Simulation summary

We ran RPBE//r2SCAN+rVV10 on the reaction O-SiMe3* + AlCl3 → O-AlCl2* + SiMe3Cl (inhibitor's displacement; following O-H* + SiMe3(NMe2) → O-SiMe3* + HNMe2; the grafted Si is bonded to one O of the surface) on α-cristobalite SiO2(101) terminated by 4.9 non-geminal single silanol groups per nm² (1.63 nm² simulation cell) (remark: not checked against measurements; a higher saddle may lie on the way; other bonds change too) and found that its activation barrier (from the adsorbed state) is 1.22 eV, its transition-state energy (relative to the separated reactants) is 0.61 eV, its reverse barrier (from the adsorbed products) is 0.97 eV and its overall barrier (largest rise from any state to a later one, desorption included) is 1.28 eV.
When the gas-phase reaction Zn(N(CH3)2)(C2H5) → ZnH(C2H5) + CH3NCH2 is calculated with ωB97M-V//PBE0-D3(BJ) (remark: not checked against measurements), the reaction enthalpy at 298 K is 100.2 kJ/mol.
We ran PBEsol ΔSCF on r2SCAN geometries on a vacancy–O defect pair (V_N–O_N) in wurtzite gallium nitride (P6_3mc, no. 186) (charge 0, atom: O with 4 Ga at 1.93 to 2.20 Å, part of the defect) (remark: such values missed their lab check) and found that its core-level O 1s binding-energy shift (relative to O on N's site at charge +1) is -1.03 eV.
When the gas-phase reaction BH2(nPr) → BH + C3H8 is calculated with ωB97M-V//PBE0-D3(BJ) (remark: not checked against measurements), the activation enthalpy at 298 K (one step) is 392.1 kJ/mol, the Gibbs energy of activation at 298 K and 1 bar (one step) is 391 kJ/mol, the Gibbs energy of activation at 500 K and 1 bar (one step) is 392 kJ/mol and the Gibbs energy of activation at 700 K and 1 bar (one step) is 392 kJ/mol.
When the gas-phase reaction CoI2 → CoI + I is calculated with a collision-limit estimate on ωB97M-V//PBE0-D3(BJ) with Lindemann falloff (remark: not checked against measurements; unsure, as CCSD(T) disagrees; spin-orbit coupling is treated only roughly), the log10 of an upper bound on the rate constant in s⁻¹ (300 °C, in 100 Pa of N2) is -12.9.
We ran HSE06 ΔSCF on r2SCAN+rVV10 geometries on a surface Si atom (bonded to 2 Si, and to 2 O of the adsorbate; 0.5 Å above the adsorbate-free surface's top heavy atom) beside intact adsorbed RuO4 on H–Si(111) (one Si–H bond per top-layer atom) (coverage = 0.87/nm2) (remark: its lab check passed, but had no case like this; at best metastable, as a reacted form is lower; a bond of the surface opens) and found that its core-level Si 2p3/2 binding energy (from the vacuum level of the adsorbate-free surface, calibrated to one measured line) is 105.42 eV and its core-level Si 2p3/2 binding-energy shift (relative to the substrate's own line) is 1.36 eV.
We ran r2SCAN on an extra K atom in hydrogenated amorphous silicon nitride (SiN:H) with 20% H (charge +1, mean over cells' lowest sites) (remark: this method missed its lab check; the glass is a bond-switching model; the guest binds to a flaw of the glass in some cells) and found that its distance from K to its nearest atom is 2.56 Å.
When the reaction [C6H6N]* + MoCl5 → Cl* + [C6H6N]MoCl4 at a full inhibitor layer of aniline (bound by aniline + OH* → C6H6N* + H2O; 3.9 per nm²), less one molecule per cell, on OH-terminated amorphous Ta2O5 (4.7 OH nm⁻²) (1.27 nm² periodic slab model) is calculated with HSE06-D3(BJ)//r2SCAN+rVV10 (remark: not checked against measurements; in the adsorbed product the ligand only bridges to the surface; one patch of a glass that a learned potential made; the slab has a lower form), the reaction energy (from the separated reactants to the adsorbed products) is -0.73 eV.
When the reaction Ni(iPr-amd)2* → Ni(CH3CH(CH3)NC(CH2)NCH(CH3)CH3)(iPr-amd)* + H* on Ni/Si-terminated NiSi(111) (iPr-amd: N,N'-diisopropylacetamidinate) is calculated with optB88-vdW//rev-vdW-DF2 (remark: the same calculation in rev-vdW-DF2 missed its lab check), the activation barrier from the adsorbed reactant is 1.21 eV and the energy of the transition state relative to the gas-phase reactant is -2.59 eV.
When a vacuum-separated Hf0.5Zr0.5O2 (100) slab containing 8 cation planes and constructed from the tetragonal structure (space group P42/nmc) (indices based on a 3.6 × 3.6 × 5.2 Å unit cell, alternating Hf/Zr layers, 3 substitution(s) of 2 F for one O per 37 Å² on each side) is calculated with r2SCAN+rVV10 (remark: not checked against measurements; it may have no barrier to the lower form; only metastable), the effective coordination number in cation layer 1 (counted from the face with the higher vacuum level) is 5.7, the effective coordination number in cation layer 2 (counted from the face with the higher vacuum level) is 6.8, the effective coordination number in cation layer 3 (counted from the face with the higher vacuum level) is 6.6, the effective coordination number in cation layer 4 (counted from the face with the higher vacuum level) is 6.7, the effective coordination number in cation layer 5 (counted from the face with the higher vacuum level) is 6.8 and the effective coordination number in cation layer 6 (counted from the face with the higher vacuum level) is 6.5.
When solute Co atoms in ruthenium (Ru) (P6_3/mmc, no. 194) is calculated with PBEsol on r2SCAN geometries (remark: the same calculation in r2SCAN missed its lab check on differences between solutes), the equilibrium activation energy of diffusion by vacancies, from its most stable site is 5.06 eV.
We ran r2SCAN ΔSCF on r2SCAN+rVV10 geometries on a surface Al atom (bonded to 6 Ru and Al, and to O of the adsorbate; 0.1 Å above the adsorbate-free surface's top heavy atom) beside intact adsorbed Ti(OMe)4 on RuAl(110) (clean surface) (coverage = 1.00/nm2) (remark: its lab check passed, but had no case like this) and found that its core-level Al 2p3/2 binding-energy shift (relative to the substrate's own line) is 0.57 eV, its initial-state part of the Al 2p3/2 shift (relative to the substrate's own line) is 0.58 eV and its final-state (screening) part of the Al 2p3/2 shift (relative to the substrate's own line) is -0.01 eV.
We ran PBEsol + dilute-defect thermodynamics on Ta vacancy in Ta2Si (I4/mcm) (remark: the same calculation in r2SCAN missed its lab check on diffusion in compounds) and found that its effective (Arrhenius) formation energy at 300 °C (stoichiometric crystal) is 2.80 eV, its effective (Arrhenius) formation energy at 300 °C (0.2 at.% excess Si) is 1.97 eV and its effective (Arrhenius) formation energy at 300 °C (0.2 at.% excess Ta) is 3.90 eV.
We ran r2SCAN+rVV10//rev-vdW-DF2 on the reaction 33/5 Al3Sc(s) + ScCp3(g) → 99/20 Al4C3(s) + 1/20 Sc2C3(s) + 15/2 ScH2(s) (remark: this method missed its lab check, putting depositions too far uphill) and found that its electronic reaction energy is -11.68 eV, its reaction free energy with each gas at 1 bar (200 °C) is -11.23 eV, its reaction free energy with each gas at 1 bar (300 °C) is -10.77 eV and its reaction free energy with each gas at 1 bar (400 °C) is -10.33 eV.
When an isolated Bi⁰–Bi⁰ atom pair (pair potential normalized to the Coulomb repulsion of the bare nuclei, lowest electronic state obtained) is calculated with scalar-relativistic r2SCAN (remark: not checked against measurements), the screening function (1 Å apart) is 0.00472 and the screening function (1.1 Å apart) is 0.00333.
We ran ωB97X-D3(BJ) on gaseous GeMe(NH2)2⁺ (singlet, cation of: diamido(methyl)germanium) and found that its zero-point energy is 2.445 eV.
We ran LAK ΔSCF on r2SCAN geometries on an O atom (neighbours Ga at 1.81 Å (which has 4 O), In at 2.06 Å (4 O), In at 2.15 Å (6 O); 3.75 Å from the defect) at interstitial H (charge -1; as H on metal; nearest metals In at 1.9 Å, In at 2.2 Å, Ga at 2.6 Å, Ga at 2.6 Å and Zn at 2.8 Å) in amorphous-phase InGaZnO4 (remark: not checked against measurements; a learned potential made the glass; usually not the lowest form at this charge; without the cell's charged background, about 0.2 eV higher per unit of positive charge) and found that its core-level O 1s binding-energy shift (relative to its element's mean in the defect-free film) is -0.27 eV.
We ran TASK on r2SCAN geometries on As-doped 3C-SiC (F-43m) with 3.7% of the Si sites substituted (1.8×10²¹ cm⁻³) (periodic neutral impurities, r2SCAN lattice of the undoped host, spin-orbit coupling neglected) (remark: not checked against measurements) and found that its shift of the valence band edge on doping (aligned at the host's cores) is -0.063 eV, its spectral weight kept by the valence band edge is 99 %, its share of the valence band edge on As is 0.6 %, its shift of the conduction band edge on doping (aligned at the host's cores) is -0.110 eV, its spectral weight kept by the conduction band edge is 100 % and its share of the conduction band edge on As is 4.8 %.
When Ta5B6 (Cmmm) (r2SCAN structure, axes a < c < b) is calculated with r2SCAN + spin-orbit coupling, the mean Fermi velocity is 6.86 ×10⁵ m/s.
When gaseous Ni(MeCp)H (name: hydrido(methylcyclopentadienyl)nickel) is calculated with binary-encounter-Bethe (BEB) theory on Hartree-Fock orbitals with an ωB97M-V threshold (remark: not checked against measurements; its ionization threshold is unsure; Hartree-Fock's electronic state may differ from DFT's), the total electron-impact ionization cross section at 70 eV is 15.9 Å², the total electron-impact ionization cross section at 100 eV is 15.7 Å², the total electron-impact ionization cross section at 200 eV is 12.8 Å², the total electron-impact ionization cross section at 500 eV is 7.86 Å² and the total electron-impact ionization cross section at 1000 eV is 4.88 Å².
We ran r2SCAN on r2SCAN+rVV10 geometries on a C atom (in C4H10Al; bonded to 3 H and C; one of 2 alike) of the adsorbed product of the step O-H* + AlEt3 → O-AlEt2* + C2H6 on hydroxylated monoclinic HfO2(-111), with 2.3 terminal OH and 2.3 bridging OH per nm² (coverage 0.76 per nm²) (remark: the product may have lower forms) and found that its Bader charge of C (ground state) is 0.02 e, its Bader charge of C (with the core hole, counting its charge) is -1.06 e, its adsorbate's gain of Bader electrons with the core hole (which overstates the charge transfer) is 0.08 and its range of the initial-state C 1s shifts over the like atoms (highest less lowest) is 0.34 eV.
When the reaction Nb(CH3)3Cl2* + Si* → Nb(CH3)3Cl* + SiCl* on Si-terminated NbSi2(10-12) is calculated with optB88-vdW//rev-vdW-DF2 (remark: this method puts whole depositions too far uphill), the reaction energy (each species adsorbed separately) is -0.30 eV.
We ran r2SCAN+rVV10 on the reaction Si-N + H2 → Si-H + H-N of one molecule with one Si-N bond in amorphous SiBCN with 8% H (modelled as Si28B24N54C8H10) (lowest found in a search over such bonds) (remark: barely checked against measurements; the glass is a bond-switching model; this glass's gap and easiest reactions may be those of defects; probably about 0.2 eV too low, to judge by coupled cluster on molecules; the molecule may have easier ways to react) and found that its transition-state energy (relative to the free gas and the empty glass) is 0.81 eV.
We ran rev-vdW-DF2//r2SCAN+rVV10 on the etch step (*C)SiH3 + H(g) → *C• + SiH4(g) (H• breaking the last Si-C back bond, from the Si side; once the site has reacted with 2 H2) on 4H-SiC(0001) slab whose top-layer Si atoms are each capped with a single H (lateral cell size: 0.98 nm²) (remark: not checked against measurements; may include the relief of strain in an etched pit; on the hexagonally stacked one of this polytype's two terraces; other bonds change too) and found that its reaction energy (from the separated reactants to the separated products) is -2.10 eV, its reaction energy (from the separated reactants to the adsorbed products, before desorption) is -2.38 eV and its desorption energy of the gaseous product is 0.28 eV.
When the surface reaction Mo(C2H4)F4_ads → MoF4_ads + C2H4_ads over Mo(110) is calculated with RPBE//rev-vdW-DF2 (remark: this method puts whole depositions too far uphill), the reaction energy (each species adsorbed separately) is -0.47 eV.
When the electron-impact fragmentation of SiH3(NH2) gas into the positive ion SiH3⁺ and the negative ion NH2⁻ is calculated with PBE0-D3(BJ)//ωB97X-D3(BJ) (remark: not checked against measurements), the thermochemical threshold energy at 0 K is 11.86 eV.
We ran r2SCAN on orthorhombic Pca2_1 Hf0.5Zr0.5O2 with Al and Gd on 6.25% and 6.25% of the cation sites and compensating V_O on 3.12% of the O sites (zero external stress, one Hf14Zr14Al2Gd2O62 SQS supercell, one domain, index 1 for the long axis and 3 for the polar axis, pointing along P relative to fluorite) (remark: not checked against measurements) and found that its elastic constant C11 is 307 GPa, its elastic constant C22 is 377 GPa, its elastic constant C33 is 366 GPa, its elastic constant C23 is 130 GPa, its elastic constant C13 is 114 GPa and its elastic constant C12 is 138 GPa.
We ran RPBE//rev-vdW-DF2 on acac adsorbed on Pt(111) (acac: acetylacetonate) (remark: the same calculation in rev-vdW-DF2 missed its lab check) and found that its formation energy (against CH4(g), H2O(g) and H2(g)) is 7.24 eV.
When gaseous NbO2Cl⁺ (doublet, cation of: chlorodioxoniobium) is calculated with ωB97X-D3(BJ), the zero-point energy is 0.174 eV.
We ran transition-state theory on ωB97M(2)//PBE0-D3(BJ) on the gas-phase reaction Ga(vinyl)Cl2 → GaHCl2 + C2H2 (remark: not checked against measurements) and found that its log10 of the high-pressure rate constant in s⁻¹ (200 °C) is -15.2, its log10 of the high-pressure rate constant in s⁻¹ (300 °C) is -10.2 and its log10 of the high-pressure rate constant in s⁻¹ (400 °C) is -6.6.
When gaseous Ir(iPr-amd)(CO)2 (name: dicarbonyl(N,N'-diisopropylacetamidinato)iridium) is calculated with r2SCAN-D4//ωB97X-D3(BJ) (remark: not checked against measurements), the vertical ionization energy is 7.21 eV, the adiabatic ionization energy is 7.01 eV, the adiabatic electron affinity is 0.37 eV and the anion vertical detachment energy is 1.05 eV.
We ran r2SCAN+rVV10 on a top Cu atom (originally bonded to 4 Cl) carrying 1 N2H4 on CuCl2(001) (1.67 nm² cell) (remark: a lower magnetic state may exist; a state may be metastable) and found that its Bader charge of the Cu atom is 0.98 e, its total Bader charge of the ligands is 0.31 e, its outward displacement of the Cu atom is 1.43 Å, its length of the Cu atom's shortest bond to the surface is 2.29 Å and its number of the Cu atom's remaining bonds to the surface is 4.